First-principles data

Compound, Space group, Theory, Remark, ⟨v_F⟩ [10⁵ m/s]
hexagonal SrZnSn, "P-6m2, #187", HSE03, doubtful, 4.394